Calculated properties

Sc2Ge2O7 [P43212] by HSE06 hybrid DFT => computed Eg^dir 5.952 eV
CsRb3Na2Li2Te4 [Fmm2] by HSE06 hybrid DFT => computed band gap 2.90 eV
Bi2CN2O2 [P63/mmc] by r2SCAN meta-GGA => computed band gap 2.21 eV
C10H4As2S2 [P21/c] by r²SCAN+D3(BJ) => heat of formation 0.34 eV/atom
Hf2TiSSe5 [P3m1], +1% equibiaxial strain in (0001) by r²SCAN+D3(BJ) => atomic volume 23.9 Å^3/atom
YB12 [Fm-3m] by HSE06 hybrid DFT => density of electronic states g(E) within roughly 0.4 eV on either side of the Fermi level 0.066 states/eV per atom
Sr3GeH2 [Cmcm] by r2SCAN meta-GGA => atomic volume 25.5 Å^3/atom
TaPd2Cu [P4/mmm] by PET-OMat-S (machine-learned potential) => elastic tensor component C44 99.76 GPa, isotropic Poisson ratio (VRH) 0.325, speed of sound (longitudinal, polycrystalline) 4.568 km/s, transverse sound velocity vt of the polycrystalline aggregate 2.324 km/s, elastic-constant Debye temperature TD 314.2 K